DFT results

In2GaAl4As7 [Imm2, orthorhombic] by PBE => hole mass (harmonic mean over directions) 0.298 m_e
chalcopyrite copper gallium diselenide, (001)-plane biaxial strain: -0.8% by PBEsol => lowest optical phonon at the zone centre (negative if imaginary) 64.18 cm⁻¹
Zr2MoRh3 [R-3m, rhombohedral], (0001)-plane biaxial strain: +3% by PET-OMat-S (machine-learned potential) => volume 17.6 Å³ per atom
BaSrTi2O6 [Cm], -2% biaxial strain in the (001) plane by PBEsol => strain normal to the (001) plane 2.810 %
Mn2NCl [P3m1, trigonal], (0001)-plane biaxial strain: -1.2% by PBE => volume 13.1 Å³ per atom
ordered MgGe0.5Si0.5O3 [Cc, monoclinic], uniaxial [010] strain of +3.6%, laterally clamped by TPSS => mean electron effective mass 0.44 electron masses
WSiC2 [R3m] by PET-OMat-S (machine-learned potential) => elastic constant C44 66.36 GPa, Poisson's ratio (Hill average) 0.337, longitudinal speed of sound in a polycrystal 6.199 km/s, transverse speed of sound in a polycrystal 3.071 km/s, elastic Debye temperature 452.0 K
BiVS4 [P2/m, monoclinic], uniaxial strain ε = +1.5% along [010] by PBE+D3(BJ) => volume 20.4 Å³ per atom
Ba2PbSn3O9 [P4/mmm, tetragonal], P = 2.5 GPa by mBJ => mean electron effective mass 0.30 electron masses
CdMnTi2O6 [R3, rhombohedral], sheared by +1.2% between the [11-20] and [0001] axes by PBE => largest spin moment on one atom 4.001 μB, energy relative to the unstrained cell 0.195 meV/atom, shear stress 0.447 GPa
B8N6PAs [Pmm2], at 1.5 GPa by PBE+D3(BJ) => lattice constant a 2.689 Å, lattice constant b 12.70 Å, lattice constant c 4.772 Å, density 2.817 g/cm³, mean distance to the nearest neighbour 1.520 Å, shortest distance from N to its first shell of neighbours 1.357 Å
ordered Ta0.75Nb0.25W0.25Mo0.75 [Cmm2, orthorhombic], (001)-plane biaxial strain: -0.5% by PBE => density of states within about 0.2 eV of the Fermi level 0.700 states/eV per atom, energy relative to the unstrained cell 1.045 meV/atom, mean in-plane stress, positive in tension -1.595 GPa
Hf2ZrTiO8 [C222], +3.6% biaxial strain in the (001) plane, other dimensions held by PBEsol => energy relative to the unstrained cell 38.91 meV/atom, mean in-plane stress, positive in tension 12.36 GPa
AlB2-type yttrium diboride by PBE (remark: without LO-TO splitting) => highest zone-center phonon frequency 597 cm⁻¹
ordered Si0.5Sn0.5 [P3m1, trigonal] by PBEsol => density of states within about 0.2 eV of the Fermi level 0.183 states/eV per atom
rock-salt TiC [Fm-3m] by PBE => density of states at the Fermi level 0.152 states/eV per atom, mean Fermi velocity 5.667 10⁵ m/s